First-principles data

- α-cristobalite SiO$_2$(101) surface with 4.9 single silanol groups per nm², C atom (in C6H16HfN2; bonded to 3 H and N; one of 2 alike) of the adsorbed product of the step O-H* + O-Hf(NEtMe)3* → (O)2Hf(NEtMe)2* + HNEtMe (earlier: Hf(NEtMe)4 binds at O-H and loses NEtMe as HNEtMe), coverage 0.61 × 10¹⁴ cm⁻²: PBEsol ΔSCF on r²SCAN+rVV10 geometries (remark: its lab check passed, but had no case like this; the product may have lower forms) binding energy E$_b$ of the carbon 1s level with respect to the vacuum level of the surface without adsorbates (calibrated to one measured line) 291.18 eV
- clean Ru(0001), C atom (bonded to H and 2 C, and to Ru of the surface; C-C 1.44 Å, C-surface Ru 2.59 Å) of intact adsorbed PhSH, coverage 0.99 × 10¹⁴ cm⁻²: RPBE ΔSCF on r²SCAN+rVV10 geometries (remark: its lab check passed, but had no case like this; at best metastable, as a reacted form is lower) C 1s core-level binding energy relative to E$_F$ (calibrated against one experimental peak) 284.68 eV
- OH-terminated amorphous HfO$_2$ (6.7 OH nm⁻²), C atom (bonded to H, 2 C and Hf; one of 5 alike) of intact adsorbed HfCp(NMe2)3, coverage 0.84 × 10¹⁴ cm⁻²: PBEsol ΔSCF on r²SCAN+rVV10 geometries (remark: its lab check passed, but had no case like this; one small patch, and a learned potential made the glass; at best metastable, as a reacted form is lower; a bond of the surface opens) binding energy E$_b$ of the carbon 1s level with respect to the vacuum level of the surface without adsorbates (calibrated to one measured line) 289.28 eV
- clean Mo(110), C atom (in C2H5; bonded to 3 H and C, and to Mo of the surface) of reacted GaEt3 (split into C4H10Ga (on Mo) and C2H5 (on Mo)), coverage 0.89 × 10¹⁴ cm⁻²: RPBE ΔSCF on r²SCAN+rVV10 geometries (remark: its lab check passed, but had no case like this; other products may be lower) C 1s core-level binding energy relative to E$_F$ (calibrated against one experimental peak) 285.04 eV